With r²SCAN+rVV10, we obtain for orthorhombic SrSn2O3 [Pcca] a formation energy of -2.0 eV atom⁻¹.